DFT results

DFT (LDA) run on AuNiBi2(10-10) surface in P-3m1, No. 164, 15.0 Å film (remark: doubtful) finished: density of states N(E) averaged over approximately E_F ± 0.2 eV = 0.496 states/eV per atom
DFT-HSE06 run on NiPt(001) surface in I41/amd, No. 141, 3.8 Å film finished: density of states N(E) averaged over approximately E_F ± 0.2 eV = 0.451 states/eV per atom, near-E_F spin polarization = -43.15 %, largest local magnetic moment (spin contribution) = 1.292 μB
WC run on ScIrGa2(001) surface in P21/m, No. 11, 9.6 Å film finished: density of states N(E) averaged over approximately E_F ± 0.2 eV = 0.473 states/eV per atom
DFT-r2SCAN run on Co3Cu(11-20) surface in R-3m, No. 166, 6.1 Å film finished: density of states N(E) averaged over approximately E_F ± 0.2 eV = 0.679 states/eV per atom, near-E_F spin polarization = -61.58 %, largest local magnetic moment (spin contribution) = 2.095 μB